First-principles data

BEEF-vdW gives a thin film exposing the (100) face of Co3PtNi2 (about 11 Å thick (on the ordered crystal's own axes), with Cu for the outermost Ni) a density of states within about 0.2 eV of the Fermi level of 1.095 states/eV per atom, a spin polarisation near the Fermi level of -69.47 % and a largest spin moment on one atom of 1.891 μB. mBEEF predicts that a neutral yttrium vacancy defect (Vac_Y) in LaYCu2 (P4/mmm) (32-atom cell, from the pure elements) (remark: doubtful: it includes the strain energy of another functional's geometry) has a defect formation energy of 1.93 eV. DFT-r2SCAN predicts that Ti3RhCo4Ir4 (P2/m) has an elastic Debye temperature of 404.0 K. vdW-DF gives a neutral nitrogen vacancy defect (Vac_N) in Al4NP2As (Pmm2) (32-atom cell) a net spin moment of the cell of 0.998 μB and a largest spin moment on one atom of 0.147 μB. DFT-HSE06 gives Na2AgCl3 (I4/mmm) an energy of formation of -1.48 eV per atom. OFR2 gives Ge substituting for Sn in Pd5SnP (P4/mmm) (1 in 4) (remark: doubtful: it includes the strain energy of another functional's geometry) a substitution energy of 0.68 eV. MACE-MPA-0 (machine-learned potential) predicts that Mn2Te3 (P63/mcm) has a lowest optical phonon at the zone centre (negative if imaginary) of 61.23 cm⁻¹. rev-vdW-DF2 predicts that a substitutional platinum impurity at the magnesium site (Pt_Mg) (site 1 of 2) in β-MgMoO4 (1 in 8) has a calculated gap between filled and empty levels of 0.662 eV. DFT (LDA) gives Ca5Mg (110) (P4/mmm) (8.4 Å film) a density of states within about 0.2 eV of the Fermi level of 1.211 states/eV per atom. N12 predicts that a neutral Sb vacancy (next to 8 Ti and 2 V) in Ti10VSb5 (C2) (32-atom cell, from the pure elements) (remark: doubtful: it includes the strain energy of another functional's geometry) has a defect formation energy of 4.38 eV. DFT-r2SCAN predicts that a substitutional bismuth impurity at the antimony site (Bi_Sb) in Mn2Pd4SnSb (R-3m) (1 in 4) has a lattice constant a of 4.547 Å, a lattice constant c of 22.33 Å, a mean distance from the doped site to its 8 nearest neighbours of 2.895 Å and a change in volume per atom of 1.082 %. DFT-r2SCAN gives a substitutional manganese impurity at the copper site (Mn_Cu) in IrRhCuSi (F-43m) (1 in 8) a density of states within about 0.4 eV of the Fermi level of 0.354 states/eV per atom, a spin polarisation near the Fermi level of 3.00 %, a net spin moment of the cell of 4.705 μB and a largest spin moment on one atom of 3.859 μB. DFT-HSE06 gives MgY2GeO6 (11-20) (R-3) (8.1 Å film) a calculated smallest direct gap of 4.999 eV. DFT-HSE06 gives TiAlNb2C4 (C2/m) a density of states within about 0.2 eV of the Fermi level of 0.159 states/eV per atom. PET-MAD-S 1.6 (machine-learned potential) gives a neutral V vacancy (next to 4 Mo, 4 Rh and 6 V) in V3Mo2Rh (P4/mmm) (24-atom cell, from the pure elements) a defect formation energy of 2.71 eV. DFT-HSE06 predicts that RbLiZnO2 (I-4m2) has a calculated widest gap near the Fermi level of 3.928 eV and a calculated gap between filled and empty levels of 3.928 eV.